First-principles data

compound & space group & theory & theoretical bandgap [eV] \\
\hline
tetragonal CaTiIr2 & No. 123 & HSE12 & 0.00 \\
tetragonal TaNbZn & No. 129 & r2SCAN meta-GGA & 0.00 \\
hexagonal ReIn & No. 191 & PBEsol+SOC & 0.00 \\
La6Al3GaGe2 & C2 & HSE03 & 0.00 \\